SevenNet-0 (machine-learned potential) run on Ba2InPO6 [Fm-3m], in the Ba2InSbO6 lattice (remark: without LO-TO splitting) finished: ω_max(Γ) = 516 cm⁻¹